Within DFT-HSE06, a neutral Sc-on-Sr antisite (site 2 of 2) in Sr3ScTa2O9 (P-3m1) (30-atom cell, from the pure elements) (remark: doubtful: it includes the strain energy of another functional's geometry) is found to have an E_f of 2.07 eV.
Within PET-OMat-S+D3(BJ) (machine-learned potential), a neutral S-site vacancy (VS) (site 3 of 3) in monoclinic gallium(II) sulfide (C2/m) (36-atom cell, S-rich growth conditions) is found to have an E_f of 2.82 eV.
Within DFT-r2SCAN, a neutral Ge vacancy (site 2 of 2) in ZrGe5N8 (I-4) (28-atom cell, from the pure elements) (remark: doubtful: the cell, or its vacuum, may be too small for this result) is found to have an E_f of 6.21 eV.
Within DFT-PBEsol, a neutral Sc vacancy in Sc6O (P-31m) (28-atom cell, Sc-rich) is found to have an E_f of 2.18 eV.
Within SevenNet-l3i5 (machine-learned potential), a neutral Ag-site vacancy (VAg) (site 2 of 2) in tetragonal Pd₅Ag₄Zn (P4/mmm) (supercell size: 40 atoms, reference: pure elements) is found to have an E_f of 1.37 eV.
A neutral W vacancy (site 4 of 6) in HfTiW14 (Cmmm) (32-atom cell, from the pure elements) was studied in DFT-HSE06 (remark: doubtful: it includes the strain energy of another functional's geometry), where its E_f equals 4.59 eV.
Within vdW-DF2, neutral In on the Ga site (InGa) (next to 4 N) in monoclinic ordered In₁.₅Ga₁.₅N₂As (Cm) (supercell size: 36 atoms, reference: pure elements) (remark: doubtful: it includes the strain energy of another functional's geometry) is found to have an E_f of 0.44 eV.
Neutral interstitial Li (Liᵢ) in triclinic ordered Hf₀.₂₅Zr₀.₇₅S₁.₅Se₀.₅ (P1) (supercell size: 24 atoms, reference: pure elements) was studied in vdW-DF-C09 (remark: doubtful: it includes the strain energy of another functional's geometry), where its E_f equals -1.94 eV.
A neutral Rh-site vacancy (VRh) in tetragonal Fe₃RhCo₂ (P4/mmm) (supercell size: 24 atoms, reference: pure elements) was studied in DFT-r2SCAN, where its E_f equals 1.99 eV.
Within DFT-r2SCAN, neutral interstitial H (Hᵢ) in trigonal Mg₂ZnO₃ (P3̄m1) (supercell size: 24 atoms, reference: pure elements) is found to have an E_f of 3.58 eV.
A neutral Fe-site vacancy (VFe) in C15 ZrFe₂ (Fd3̄m) (24-atom cell, Fe-rich growth conditions) was studied in DFT-PBEsol, where its E_f equals 2.82 eV.
A neutral native Ga interstitial (Gaᵢ) in orthorhombic Zr₅Ga₂Sb (Fmmm) (supercell size: 32 atoms, reference: pure elements) was studied in DFT-r2SCAN, where its E_f equals 1.23 eV.
Within DFT-HSE06, neutral Pd on the Ca site (PdCa) in tetragonal Ca₂RhPdN (P4/mmm) (supercell size: 40 atoms, reference: pure elements) (remark: doubtful: it includes the strain energy of another functional's geometry) is found to have an E_f of 1.95 eV.
A neutral Yb-site vacancy (VYb) in tetragonal YbMn₂Ge₂ (I4/mmm) (supercell size: 25 atoms, reference: pure elements) was studied in MACE-MPA-0 (machine-learned potential), where its E_f equals 3.40 eV.
A neutral In-site vacancy (VIn) in rock-salt indium arsenide (Fm3̄m) (32-atom cell, As-rich growth conditions) was studied in DFT-HSE06 (remark: doubtful: it includes the strain energy of another functional's geometry), where its E_f equals 1.56 eV.
A neutral native Ta interstitial (Taᵢ) in hexagonal Ta₃B₂As (P6₃/mmc) (supercell size: 36 atoms, reference: pure elements) was studied in DFT-r2SCAN, where its E_f equals 7.13 eV.